* 1T-SiTe2 (space group P-3m1), Ag substituting for Si, 1 in 9: rev-vdW-DF2 density of states within about 0.4 eV of the Fermi energy 0.483 states/eV per atom
* Co3Si (space group P63/mmc): r2SCAN density of states within about 0.4 eV of the Fermi energy 1.071 states/eV per atom
* monoclinic Y$_{2}$Pt$_{2}$In$_{3}$ (space group C2/m), neutral Y-site vacancy, 28-atom supercell: MVS density of states within about 0.4 eV of the Fermi energy 0.556 states/eV per atom
* tetragonal TaMoN (space group P4/nmm), Fe at the Mo position, substitution level 1/8: LDA density of states within about 0.4 eV of the Fermi energy 0.386 states/eV per atom, net spin magnetization integrated over the cell 0.002 μ_B, maximum spin magnetic moment on a single atom 0.002 μ_B